Computed values

Compound	Space group	Case	Method	Remark	Result	measured
ScTiW$_4$	F$\bar{4}$3m	-	PBEsol	-	volume 17.4 Å³ per atom	-
Bi3S3Se2	I4/mmm	-	HSE06+D3(BJ)	doubtful: this method may have relaxed the cell to another structure than the given one	volume 24.4 Å³ per atom	-
LuAuTe2	R-3m	-	OFR2	-	mean electron effective mass 0.23 electron masses	-
RhCuAl$_6$	Fm$\bar{3}$m	-	PBEsol	-	volume 14.5 Å³ per atom	-
Cu	-	uniaxial strain ε = +1% along [001]	PBEsol	-	resistivity times mean free path, ρλ (in the basal plane) 6.530 10⁻¹⁶ Ω m²; resistivity times mean free path, ρλ (along c) 6.504 10⁻¹⁶ Ω m²; energy relative to the unstrained cell 0.243 meV/atom; uniaxial stress, positive in tension 0.810 GPa	-
CuTe$_2$S	Cm	-	r2SCAN	-	density of states within about 0.2 eV of the Fermi level 0.252 states/eV per atom; mean Fermi velocity 7.094 10⁵ m/s; Drude plasma energy (mean over directions) 3.847 eV; resistivity times mean free path, ρλ (mean over directions) 27.18 10⁻¹⁶ Ω m²	-
NaRbBi$_2$S$_4$	C2	-	HSE06	-	lowest optical phonon at the zone centre (negative if imaginary) 20.99 cm⁻¹	-
BaLaHf$_2$O$_5$	P4/mmm	-	PBEsol	-	volume 14.8 Å³ per atom	-
Sc$_3$GaO	Pm$\bar{3}$m	-	PBEsol	-	bulk modulus 114 GPa	-
CaAgSbO$_4$	I$\bar{4}$	-	vdW-DF-cx	doubtful: it relaxed to a cell whose proportions differ from the given one's by over 8%	mean electron effective mass 0.46 electron masses	-
K$_2$HfF$_4$Br$_2$	C2/m	-	HSE06	-	mean electron effective mass 0.51 electron masses	-
Fr$_2$Na$_2$TeSe	Imma	-	r2SCAN+D4	-	hole mass (harmonic mean over directions) 1.008 m_e	-
NaBaAlH$_6$	F$\bar{4}$3m	-	LDA	-	mean electron effective mass 0.41 electron masses	-
D1a WNi$_4$	-	uniaxially strained by +2% along [100], zero transverse strain	r2SCAN	-	calculated band gap 0.00 eV	-
Ag$_2$CdGeSeTe$_3$	Cm	uniaxially strained by +2% along [100], zero transverse strain	PBEsol	-	calculated band gap 0.00 eV	-
CClN	Pmmn	at 6 GPa	QSGW	-	calculated smallest direct gap 9.600 eV	-
Pb2Fe2OS2F2	I4/mmm	-2% biaxial strain in the (001) plane	HSE06	-	largest spin moment on one atom 3.447 μB; energy relative to the unstrained cell 8.132 meV/atom; mean in-plane stress, positive in tension -3.976 GPa	-
ScZrIn	P6$_3$/mmc	-	r2SCAN	-	density of states within about 0.2 eV of the Fermi level 1.343 states/eV per atom; Drude plasma energy (mean over directions) 3.504 eV; Drude plasma energy (in the basal plane) 2.620 eV; Drude plasma energy (along c) 4.807 eV; resistivity times mean free path, ρλ (mean over directions) 11.67 10⁻¹⁶ Ω m²; resistivity times mean free path, ρλ (in the basal plane) 17.70 10⁻¹⁶ Ω m²	-
K2SrCd2S4	C2/m	-	LDA	doubtful: it includes the strain energy of another functional's geometry	formation energy -1.23 eV per atom	-
rock-salt SnTe	Fm$\bar{3}$m	uniaxially strained by -2.25% along [001], zero transverse strain	LDA	without LO-TO splitting	highest zone-center phonon frequency 59 cm⁻¹	unstrained SnTe (rock salt, Fm-3m): zone-centre TO phonon 3.2 meV, or 25.8 cm⁻¹ (4 K)
LuNbS4	P2/c	-	optB88-vdW	-	hole mass (harmonic mean over directions) 0.442 m_e	-
CaGe3S4	Pm	-1.2% biaxial strain in the (010) plane	r2SCANh	-	calculated smallest direct gap 1.037 eV	-
AgCu	P4/mmm	-	AM05	-	density of states within about 0.2 eV of the Fermi level 0.286 states/eV per atom; mean Fermi velocity 10.03 10⁵ m/s; shear modulus (Hill average) 44.06 GPa; Young's modulus (Hill average) 119.2 GPa; elastic constant C11 210.0 GPa; elastic constant C12 81.03 GPa	-
KHS	P21/m	-	r2SCAN	-	volume 23.1 Å³ per atom	-